Calculated properties

Calculations on an H interstitial near the Si3N4/GaN(1-100) interface (within amorphous Si3N4, 0.8 Å off interface 2, attached to 1 N in charge state q = +1, to 1 Ga and 1 Si in charge state q = -1) with HISS (remark: one site in one model; the same calculation in HSE06 missed its lab check) yield a +1/-1 trap level above the GaN valence band edge of 3.86 eV.
Calculations on an N dangling bond backed by three Ga, with the N replaced by S, near the SiO2/polar GaN interfaces (N-face GaN(000-1)/SiO2, interface no. 2, 1.1 Å on the GaN side) with HSE (remark: one site in one model; the defect moves or rebonds away from this site; this method missed its lab check) yield a +2/0 trap level above the GaN valence band edge of 1.00 eV.
With r²SCAN, we obtain for nitrogen vacancy near the interface of (0001)-oriented GaN with Al2O3 (N-face GaN(000-1)/Al2O3, interface no. 2, 0.9 Å on the GaN side) (remark: one site in one model; includes a wider rearrangement of the stack; a lower state of another sort isn't counted; the same calculation in HSE06 missed its lab check) a +3/+1 trap level above the GaN valence band edge of 0.02 eV.
Calculations on an O vacancy near the interface of Al2SiO5 on GaN(0001) (3.7 Å into the amorphous Al2SiO5 from interface 2, the N face, (000-1), of GaN against Al2SiO5, at a site bonded to 1 Al + 1 Si) with HISS (remark: one site in one model; a metastable level in HSE06; includes a wider rearrangement of the stack; not converged with the cell's size; a lower structure may be missing; the same calculation in HSE06 missed its lab check) yield a +2/+1 trap level above the GaN valence band edge of 3.95 eV.